We ran PBEsol on rescaled r2SCAN geometries on AlOs [Pm3̄m] and found that its bulk density of states at the Fermi level is 0.643 states/(eV atom).